Calculated properties

formula	symmetry	method	theoretical minimum vertical gap between the valence and conduction bands [eV]	theoretical band gap with SOC [eV]
orthorhombic C12H24Si3	Fdd2	HSE06 hybrid DFT	5.95	5.87
Bi2FeGaO6	Cm	HSE06 hybrid DFT	3.13	2.86